First-principles data

* amorphous Ga-Zn oxide (Ga:Zn = 1:2), Zn atom (bonded to 4 O; 3.38 Å from the defect) at interstitial H (charge -1; as H on metal; nearest metals Zn at 1.7 Å, Ga at 1.7 Å, Ga at 2.7 Å, Zn at 2.8 Å and Zn at 3.1 Å): HSE06 on r2SCAN geometries (remark: such values missed their lab check; a learned potential made the glass; usually not the lowest form at this charge; the sign means little, as η is near 1) ⁶⁷Zn quadrupole coupling constant (C_Q) -15.0 MHz
* a-InZnO (In:Zn = 1:5), Zn atom (with a share of the trapped electrons; neighbours O at 1.96, 1.98 and 1.99 Å; nearest metal Zn at 2.34 Å; 4.86 Å from the defect) at interstitial H (charge -1; as a hydroxyl; nearest metals Zn at 2.3 Å, Zn at 2.3 Å, Zn at 2.6 Å, In at 2.6 Å and In at 2.6 Å): LAK on r2SCAN geometries (remark: such values missed their lab check; a learned potential made the glass; metals trap two of the electrons, and in HSE06 such forms are almost never as stable as charge +1) ⁶⁷Zn quadrupole coupling constant (C_Q) 9.6 MHz, η_Q 0.85
* a-InZnO (In:Zn = 1:3), Zn atom (bonded to 4 O at 1.88 to 2.13 Å), no defects, quench #5: HSE06 on r2SCAN geometries (remark: such values missed their lab check; a learned potential made the glass) ⁶⁷Zn quadrupole coupling constant (C_Q) 26.3 MHz
* amorphous phase of In-Ga-Zn-O with 2:1:3 cation stoichiometry, Zn atom (bonded to 4 O; 2.55 Å from the defect) (the higher in coupling of 2 such) at interstitial H (charge -1; as a hydroxyl; nearest metals Zn at 2.6 Å, Zn at 2.6 Å, In at 2.6 Å, In at 2.8 Å and In at 2.8 Å): r²SCAN (remark: such values missed their lab check; a learned potential made the glass; it may ionize in a larger cell; metals trap two of the electrons, and in HSE06 such forms are almost never as stable as charge +1; includes a lasting rearrangement of the glass) ⁶⁷Zn quadrupole coupling constant (C_Q) 21.9 MHz, η_Q 0.60
* amorphous phase of In-Ga-Zn-O with 5:1:6 cation stoichiometry, Zn atom (bonded to 5 O; 3.44 Å from the defect) at an O vacancy holding two H (charge 0; as two H on metals; the missing O was bonded to 4 Zn; nearest metals Zn at 1.9 Å, Zn at 1.9 Å, Zn at 1.9 Å, Zn at 2.2 Å and Ga at 3.5 Å): HSE06 on r2SCAN geometries (remark: such values missed their lab check; a learned potential made the glass) ⁶⁷Zn quadrupole coupling constant (C_Q) -6.9 MHz
* a-InZnO (In:Zn = 1:2), Zn atom (bonded to 4 O; 3.75 Å from the defect) at an O vacancy holding one H (charge -1; as H on metal; the missing O was bonded to 1 In and 3 Zn; nearest metals Zn at 1.9 Å, Zn at 2.1 Å, In at 2.3 Å, Zn at 2.4 Å and Zn at 2.8 Å): HSE06 on r2SCAN geometries (remark: such values missed their lab check; a learned potential made the glass; it may ionize in a larger cell; metals trap two of the electrons, and in HSE06 such forms are almost never as stable as charge +1) ⁶⁷Zn quadrupole coupling constant (C_Q) -15.6 MHz
* reduced-density amorphous InGaZnO4 (ρ = 5.24 g cm⁻³), Zn atom (bonded to 4 O; 3.02 Å from the defect) at an O vacancy with one H 2.1 Å away (charge -1; as H on metal; the missing O was bonded to 2 Ga and 1 Zn; the metals nearest to the vacant site are Ga at 1.4 Å, Ga at 1.4 Å, Zn at 1.9 Å, Ga at 3.8 Å and In at 3.8 Å): r²SCAN (remark: such values missed their lab check; a learned potential made the glass; metals trap two of the electrons, and in HSE06 such forms are almost never as stable as charge +1; the sign means little, as η is near 1) ⁶⁷Zn quadrupole coupling constant (C_Q) 24.0 MHz, η_Q 0.91
* amorphous phase of In-Ga-Zn-O with 1:3:6 cation stoichiometry, Zn atom (bonded to 4 O; 3.59 Å from the defect) at interstitial H (charge -1; as a hydroxyl; nearest metals Zn at 2.4 Å, Ga at 2.4 Å, Ga at 2.6 Å, Ga at 2.8 Å and Zn at 3.1 Å): HSE06 on r2SCAN geometries (remark: such values missed their lab check; a learned potential made the glass; metals trap two of the electrons, and in HSE06 such forms are almost never as stable as charge +1) ⁶⁷Zn quadrupole coupling constant (C_Q) -18.5 MHz
* a-GaZnO (Ga:Zn = 2:1), Zn atom (bonded to 4 O at 1.90 to 2.14 Å), no defects, quench #5: r²SCAN (remark: such values missed their lab check; a learned potential made the glass) ⁶⁷Zn quadrupole coupling constant (C_Q) 29.1 MHz, η_Q 0.80
* a-GaZnO (Ga:Zn = 1:5), Zn atom (bonded to 4 O at 1.89 to 2.04 Å), no defects, quench #3: r²SCAN (remark: such values missed their lab check; a learned potential made the glass) ⁶⁷Zn quadrupole coupling constant (C_Q) -20.8 MHz, η_Q 0.62
* amorphous phase of In-Ga-Zn-O with 1:3:2 cation stoichiometry, Zn atom (bonded to 4 O and 1 H; to 5 O without the defect; 1.85 Å from the defect) at an O vacancy with one H 3.9 Å away (charge -1; as H on metal; the missing O was bonded to 1 Ga and 3 Zn; the metals nearest to the vacant site are Ga at 1.6 Å, Zn at 1.6 Å, Ga at 2.0 Å, Ga at 3.2 Å and Ga at 3.3 Å): LAK on r2SCAN geometries (remark: such values missed their lab check; a learned potential made the glass; it may ionize in a larger cell; metals trap two of the electrons, and in HSE06 such forms are almost never as stable as charge +1) ⁶⁷Zn quadrupole coupling constant (C_Q) -27.4 MHz
* amorphous phase of In-Ga-Zn-O with 2:3:1 cation stoichiometry, Zn atom (bonded to 4 O; to 5 O without the defect; 3.39 Å from the defect) at interstitial H (charge -1; as H on metal; nearest metals Ga at 1.7 Å, Zn at 1.8 Å, Ga at 2.7 Å, Ga at 3.1 Å and In at 3.2 Å): LAK on r2SCAN geometries (remark: such values missed their lab check; a learned potential made the glass; usually not the lowest form at this charge) ⁶⁷Zn quadrupole coupling constant (C_Q) 27.0 MHz
* a-GaZnO (Ga:Zn = 1:1), Zn atom (bonded to 4 O; 3.70 Å from the defect) at an O vacancy holding two H (charge +2; as one H on metal and a hydroxyl; the missing O was bonded to 2 Ga and 1 Zn; nearest metals Ga at 1.5 Å, Zn at 2.4 Å, Ga at 2.5 Å, Zn at 3.1 Å and Zn at 3.3 Å): r²SCAN (remark: such values missed their lab check; a learned potential made the glass; the sign means little, as η is near 1) ⁶⁷Zn quadrupole coupling constant (C_Q) 19.6 MHz, η_Q 0.93
* a-GaZnO (Ga:Zn = 5:1), Zn atom (bonded to 4 O at 1.91 to 2.07 Å), no defects, quench #3: HSE06 on r2SCAN geometries (remark: such values missed their lab check; a learned potential made the glass) ⁶⁷Zn quadrupole coupling constant (C_Q) -14.0 MHz
* a-InZnO (In:Zn = 2:1), Zn atom (bonded to 4 O; 3.89 Å from the defect) at interstitial H (charge -1; as H on metal; nearest metals In at 1.9 Å, In at 1.9 Å, In at 2.5 Å, In at 3.1 Å and In at 3.4 Å): LAK on r2SCAN geometries (remark: such values missed their lab check; a learned potential made the glass; the structure isn't a minimum in HSE06; usually not the lowest form at this charge; includes a lasting rearrangement of the glass) ⁶⁷Zn quadrupole coupling constant (C_Q) -23.0 MHz
* amorphous In-Ga-Zn oxide (In:Ga:Zn = 4:1:1), Zn atom (bonded to 3 O; to 4 O without the defect; 1.71 Å from the defect) at an O vacancy with one H 4.2 Å away (charge -1; as H on metal; the missing O was bonded to 1 In and 2 Ga; the metals nearest to the vacant site are Zn at 1.7 Å, In at 1.8 Å, In at 2.3 Å, In at 2.4 Å and Ga at 3.5 Å): HSE06 on r2SCAN geometries (remark: such values missed their lab check; a learned potential made the glass; metals trap two of the electrons, and in HSE06 such forms are almost never as stable as charge +1) ⁶⁷Zn quadrupole coupling constant (C_Q) -15.0 MHz